DFT results

| Crystal | Symmetry | Case | Method | Result | lab value |
|---|---|---|---|---|---|
| B19 MoIr | - | +2% biaxial (001) strain at constant perpendicular cell length | HSEsol+SOC | computed band gap 0.00 eV | unstrained MoIr (Pmma): band gap 0 eV (a metal, no gap) |
| SC16 GaAs | Pa-3 | +3% uniaxial strain along [001] | r²SCAN50 | energy difference ΔE with respect to the unstrained lattice 8.796 meV/atom; uniaxial stress (+ tensile, − compressive) 4.458 GPa | - |